formula; space group; case; theory; result
InGaS2; P63mc; sheet, 3 layers; r2SCAN+D4; hole effective mass mh* harmonically averaged over directions 4.561 m_e
C2InSiTi4; P-6m2; -; vdW-DF2; density of states N(E) averaged over approximately EF ± 0.2 eV 0.413 states/eV per atom